First-principles data

DFT-PBEsol gives the (10-10) surface of NiAs-type CuSn in P63/mmc (7.1 Å slab) a surface energy of 1.0 J/m².
r2SCAN+rVV10 gives a 2D sheet of NbSSe in R3m (number of layers: 2) a cleavage energy Ecl of 0.4 J/m².
PBEsol+D3(BJ) predicts that the (010) surface of Al5Cu4Ag in Cm (4.1 Å slab) (remark: doubtful: it includes the strain energy of another functional's geometry) has a surface energy of 1.9 J/m².
DFT-PBEsol predicts that a sheet of HfSnS2Se2 has a D(E) averaged from about 0.4 eV below to about 0.4 eV above EF of 0.259 states/eV per atom.